Computed values

GB diffusion of Ag in bcc Mo (along the Σ5(310)[001] STGB) by DFT (r2SCAN) (remark: this method missed its lab check) → migration barrier of the Ag interstitial or interstitialcy (along [001]) 0.66 eV, migration barrier of the Ag interstitial or interstitialcy (along [1-30]) 0.89 eV